Calculations on dittmarite-type KH2NiPO5(1 0 0) surface (11.0 Å film) with HSE06 yield a net magnetic moment of 0.2 μB/atom.